Calculated properties

Within r2SCAN+rVV10, a surface Al atom (bonded to H and 7 Al; 0.1 Å below the adsorbate-free surface's top heavy atom) beside the adsorbed product of the step Et* → CH2=CH2* + H* (earlier: Et is adsorbed alone) on bare (111)-oriented aluminum surface (θ = 0.91 nm⁻²) (remark: the product may have lower forms) is found to have a bond length d(Al-H) of 1.81 Å, a shortest Al-Al bond distance of 2.73 Å and a max. Al-Al bond distance of 2.82 Å.